DFT results

| Compound | Symmetry | System | Functional | Remark | Result |
|---|---|---|---|---|---|
| Nb14WZn | P4/mmm | neutral H interstitial, 32-atom cell, from the pure elements | HSE06 | doubtful: it includes the strain energy of another functional's geometry | E_form -0.56 eV |
| La4RhPd | P4/mcc | (101) surface, 9.5 Å film | HSEsol | - | N(E) within ~0.2 eV of EF 0.809 states/eV per atom |